First-principles data

With PET-OMat-S (machine-learned potential), we obtain for MoWO5 (molybdenum tungsten oxide) in Amm2 a Hill shear modulus of 77.02 GPa and an E_Hill of 201.6 GPa.
With SevenNet-l3i5 (machine-learned potential), we obtain for rutile-type NiF2 a Hill shear modulus of 40.04 GPa, an E_Hill of 107.9 GPa, a ν (Hill average) of 0.347, a v_L (polycrystal) of 6.065 km s⁻¹, a S-wave velocity of the polycrystalline material of 2.933 km s⁻¹ and an elastic-constant Debye temperature T_D of 434.8 K. Experimentally, NiF2 (P42/mnm) has a shear modulus of 45.9 GPa, a Poisson's ratio of 0.331 (rutile, 300 K, Hill average from single-crystal elastic constants, ultrasonic pulse), a longitudinal speed of sound of 6.147 km/s (rutile, 300 K, isotropic Hill average from single-crystal elastic constants, ultrasonic pulse), a transverse speed of sound of 3.088 km/s (rutile, 300 K, isotropic Hill average from single-crystal elastic constants, ultrasonic pulse) and a Debye temperature of 461.9 K (rutile, 300 K, from elastic constants, from Hill average sound velocities at room temperature, ultrasonic pulse).